Computed values

r2SCAN meta-GGA run on h-boron nitride in P6_3/mmc, No. 194, -2% uniaxial strain along [11-20] finished: mean electron effective mass = 0.56 electron masses
r2SCAN meta-GGA run on BP (boron monophosphide), 2D form finished: mean distance to the nearest neighbour = 1.848 Å, height between the outermost atoms = 0.000 Å, lattice constant a = 3.200 Å, mean distance from the P site to its 3 nearest neighbours = 1.848 Å